Simulation summary

Q: What does HSEsol give for Ag$_3$SiF$_7$ [Cm, monoclinic] (remark: doubtful)?
A: The computed widest gap near the Fermi level is 2.757 eV.

Q: What does r2SCAN+rVV10 give for Zr$_4$RuRh$_3$ [Amm2, orthorhombic] (remark: doubtful: the cell and its end members may not have kept one structure)?
A: The energy of mixing from ZrRh and ZrRu in the Cmcm structure is -29.44 meV/atom.

Task: estimate the r²SCAN result for a (010)-oriented Hf$_4$CN surface [Cmmm, orthorhombic] (7.5 Å thick film).
Answer: mean distance to the nearest neighbour 2.219 Å, distance between the film's outermost nuclei 6.608 Å and shortest distance between two atoms 2.180 Å

Task: estimate the MS1 result for Cu2Bi2HfO4SeS [Cmcm] (remark: doubtful: it includes the strain energy of another functional's geometry).
Answer: energy of formation -1.4 eV/atom

Q: What does GGA-PBEsol give for Nb$_4$C$_5$ [I4/m, tetragonal]?
A: The computed band gap is 0.0 eV.

Q: What does MS-PBEl give for the point defect V$_{\mathrm{Zr}}^{0}$ in PbRu$_2$ZrO$_6$ [R3, rhombohedral] (40-atom supercell, elemental reference states) (remark: doubtful: it includes the strain energy of another functional's geometry)?
A: The defect formation energy is 6.3 eV.

Q: What does HSE give for a neutral Hf vacancy (site 2 of 2) in Hf4NbC5 [C2/m] (30-atom cell)?
A: The density of states within about 0.4 eV of the Fermi level is 0.178 states/eV per atom.

Task: estimate the GGA-PBEsol result for a (110)-oriented CrCo$_2$Ge Heusler alloy surface (8.0 Å thick film).
Answer: surface energy 2.2 J/m2